DFT results

[DFT (r2SCAN)] SrPb3 (Pm-3m, No. 221): electronic DOS at the Fermi energy normalised by its fuller-side mean = 0.44, average electronic DOS on the fuller side of EF = 0.57 per eV per atom
[DFT (r2SCAN)] Sc2Os3Al (P63/mmc): electronic DOS at the Fermi energy normalised by its fuller-side mean = 0.98, average electronic DOS on the fuller side of EF = 0.89 per eV per atom